Calculated properties

[DFT (LDA)] orthorhombic PtCaH4 (space group Immm): directionally averaged hole effective mass (harmonic mean) = 0.620 m_0
[SOGGA11] trigonal BeS (space group P-3m1): directionally averaged hole effective mass (harmonic mean) = 0.644 m_0
[DFT-PBEsol] monoclinic Hg2Zn2Cd2S3Se3 (space group Cm) (remark: doubtful: the gap is so narrow that the bands may be inverted): directionally averaged hole effective mass (harmonic mean) = 0.110 m_0
[rVV10] ZrTeS4 (space group C2/m): directionally averaged hole effective mass (harmonic mean) = 0.232 m_0, shear modulus (VRH average) = 22.60 GPa, E_VRH = 56.07 GPa, VRH Poisson's ratio = 0.241
[rev-vdW-DF2] monoclinic Mg2SrI6 (space group C2/m): directionally averaged hole effective mass (harmonic mean) = 0.746 m_0
[r2SCAN+D3(BJ)-ATM] orthorhombic Hg3Cd2S3Se2 (space group Imm2) (remark: doubtful: the gap is so narrow that the bands may be inverted): directionally averaged hole effective mass (harmonic mean) = 0.089 m_0
[DFT-PBEsol] monoclinic Sr2Ba2N2FBr (space group P2/m) (remark: doubtful): directionally averaged hole effective mass (harmonic mean) = 2.030 m_0
[DFT-r2SCAN] InGa4As4Sb (space group Cm): directionally averaged hole effective mass (harmonic mean) = 0.073 m_0
[DFT-r2SCAN] rhombohedral Al3Ga2InP6 (space group R3): directionally averaged hole effective mass (harmonic mean) = 0.340 m_0
[DFT-r2SCAN] monoclinic Mg3Se2Te (space group Cc) (remark: doubtful): directionally averaged hole effective mass (harmonic mean) = 0.939 m_0
[TASK] rhombohedral Th2S2SeH2 (space group R-3m) (remark: doubtful): directionally averaged hole effective mass (harmonic mean) = 1.732 m_0
[DFT (LDA)] Cu2Al2STe3 (space group C2): directionally averaged hole effective mass (harmonic mean) = 0.281 m_0